Simulation summary

a-HfO2 between two Ti3AlC(001) contacts, Al atom (bonded to 1 O at 1.93 Å and 7 Ti at 2.74 to 3.10 Å; 3.1 Å from the defect's centre; in the electrode's outer plane) at a Ti vacancy (in the electrode's outer plane) in a stack
functional: LAK ΔSCF on r²SCAN geometries
remark: atoms' shifts narrowly missed their lab check; one small model of the interface; the stack's own moments are left out
Al 2p BE (vs. EF, calibrated to one measured line): 72.44 eV